Computed values

crystal & space group & case & theory & average distance between the defect N atom and 3 neighboring Mo atoms [Å] \\
\hline
molybdenite (MoS$_{2}$) & P6$_{3}$/mmc, #194 & N–vacancy complex (N$_{S}$–V$_{S}$), 2H polytype, lattice parameters from experiment, C3v defect in the -1 charge state & HSE06 & 1.936 \\